Calculated properties

formula	system	method	reacting C-H distance at the transition state [Å]	reacting H-Ru distance at the transition state [Å]	reacting C-Ru distance at the transition state [Å]
Ru (0001), bare	reaction Hf(NEtMe)4 → C12H31HfN4* + H* (by C-H scission; Hf(NEtMe)4 = tetrakis(ethylmethylamido)hafnium) at a full inhibitor layer of bis(dimethylamino)dimethylsilane (bound by SiMe2(NMe2)2 → SiC6H17N2* + ½ H2; 1.9 per nm²), less one molecule per cell,, 1.57 nm² supercell	r²SCAN+rVV10	1.77	1.87	3.12